First-principles data

CB electrons in SrBr$_2$ [Pnma] was studied in HSE06 with spin–orbit coupling, where its Seebeck coefficient at 900 K and a carrier concentration of 1e+18 cm⁻³ equals -502 μV K⁻¹, its Seebeck coefficient at 900 K and a carrier concentration of 1e+19 cm⁻³ equals -306 μV K⁻¹ and its Seebeck coefficient at 900 K and a carrier concentration of 1e+20 cm⁻³ equals -133 μV K⁻¹.